First-principles data

crystal, space group, case, method, result
Ti4GeN3, P63/mmc, "partner: Al(111), face: (0 0 1)", DFT-r2SCAN, work of adhesion W_ad on Al(111) (r2SCAN) 4.12 J m⁻²
YMnC2, Cmcm, -, DFT-r2SCAN, work of adhesion W_ad on Al(111) (r2SCAN) 0.99 J m⁻²; r²SCAN-calculated excess energy per unit area of the interface with Al(111) 1.40 J m⁻²; wetting ratio W_ad/2γ with Al(111) (r²SCAN) 0.523
CaAuIn, Pnma, -, DFT-r2SCAN, work of adhesion W_ad on Al(111) (r2SCAN) 1.38 J m⁻²